Computed values

compound & symmetry & method & result \\
\hline
Bi2In3O8 & C2/m, monoclinic & hybrid DFT (HSE06) & computed bandgap energy 0.00 eV \\
Fe2IrB & Cmcm & DFT (r2SCAN) & interband contribution to ε2 at 3 eV 14; interband contribution to ε2 at 5 eV 9.1 \\